Computed values

ZrTi2NiSi4 (Pm), vanadium on the zirconium site, substituted fraction x = 1/4
functional: PET-OMat-S (machine-learned potential)
energy of substitution: 1.22 eV

Rb2SrZn2Se2S2 (Cm)
functional: MACE-MPA-0 (machine-learned potential)
arithmetic mean of the Voigt and Reuss shear moduli: 12.88 GPa
Young's modulus (Voigt–Reuss–Hill average): 32.77 GPa
largest normal-mode wavenumber at the simulation cell's Brillouin-zone center: 271.0 1/cm
ΔE_mix vs. C2/m Rb2SrZn2S4 and C2/m Rb2SrZn2Se4: 5.143 meV/atom
Poisson's ratio (Hill): 0.272
longitudinal wave speed cL in a polycrystal: 3.256 km/s

Al2Mo5 (R-3m)
functional: DFT-HSE06
density of states within about 0.4 eV of the Fermi energy: 0.565 states/eV per atom

ScZnSn (Pnma), (001) slab, 12.3 Å thick film
functional: DFT-r2SCAN
mean distance to the closest neighbouring atom: 2.760 angstrom
film thickness (nucleus to nucleus): 10.92 angstrom
shortest nearest-neighbor distance: 2.619 angstrom

CsUAuSe3 (Cmcm), (110) slab, 8.0 Å thick film
functional: DFT-PBEsol
magnetic moment: 0.33 Bohr magnetons per atom

Y2AgNi3Ge4 (C222), Si_Ge (site 2 of 3), substituted fraction x = 1/12
functional: DFT-r2SCAN
remark: doubtful: it includes the strain energy of another functional's geometry
energy of substitution: -0.34 eV

ordered Cd0.8Zn0.2S (I-4)
functional: DFT-r2SCAN
effective mass of electrons: 0.16 m0

FrNaH2 (P4/nmm), (100) surface, 18.0 Å film
functional: r2SCAN+SOC
ionization potential (IP): 3.80 eV

RbNbS3 (Cm), As_S (site 3 of 4), substituted fraction x = 1/18
functional: DD-r2SCANH
remark: doubtful
calculated largest eigenvalue gap in the neighborhood of the Fermi level: 1.273 eV

AuCu3 (Pmmm), neutral Au_Cu (next to 4 Au and 8 Cu), calculated in a cell of 32 atoms
functional: DFT-HSE06
density of states within about 0.4 eV of the Fermi energy: 0.229 states/eV per atom

KRuO3 (R-3m), (10-11) slab, 8.9 Å thick film
functional: DFT-HSE06
remark: doubtful
calculated direct band gap: 0.868 eV

InGaAlAs3 (P3m1)
functional: DFT-r2SCAN
lattice constant a: 4.113 angstrom
c-axis length: 10.09 angstrom

Ca5Pd2 (C2/c), (001) slab, 3.8 Å thick film
functional: DFT (LDA)
work function φ: 2.92 eV

ScPdP (P-62m), (10-10) slab, 22.6 Å thick film
functional: DFT-HSE06
density of states within about 0.2 eV of the Fermi energy: 0.206 states/eV per atom

MnNb2S6 (C2/m), two-dimensional (2D) nanosheet, number of layers: 1
functional: rVV10
remark: not the ground state
magnetic moment: 0.32 Bohr magnetons per atom

Nb4WSi3 (I4/mcm), (100) slab, 9.9 Å thick film
functional: DFT-HSE06
density of states within about 0.2 eV of the Fermi energy: 0.535 states/eV per atom

AgCuNiSn (R-3m), (10-10) surface, 3.8 Å film
functional: DFT (LDA)
work function φ: 4.12 eV

PtPd2Te3Se3 (R3), two-dimensional (2D) nanosheet, 3L
functional: HSE06+D3(BJ)
remark: doubtful: this k-mesh is coarse for a metal
work function φ: 4.49 eV

ordered In0.75Ga0.25P0.25As0.75 (Cm), (010) slab, 8.4 Å thick film
functional: DFT-PBEsol
ionization potential (IP): 5.04 eV

ordered Hg0.6Zn0.4Te (C2), (100) slab, 15.0 Å thick film
functional: vdW-DF3-opt2
ionization potential (IP): 5.39 eV

Mg3Ga2SnO8 (Cm), Cu_Mg (site 1 of 3), substituted fraction x = 1/6
functional: r2SCAN+D3(BJ)
energy of substitution: 5.20 eV

TiPtPdAu (I-4m2), (100) slab, 3.9 Å thick film
functional: DFT-PBEsol
work function φ: 5.15 eV

Hf3Cu4Si4 (Immm)
functional: DFT-r2SCAN
lattice constant a: 3.892 angstrom
cell parameter along the b axis: 6.330 angstrom
c-axis length: 12.93 angstrom
ρ: 9.403 g/cm3
mean distance to the closest neighbouring atom: 2.456 angstrom
avg. distance from Hf to its 6 NNs: 2.791 angstrom

Hf2TiC2 (C2/m), (100) slab, 9.5 Å thick film
functional: vdW-DF3-opt1
work function φ: 3.41 eV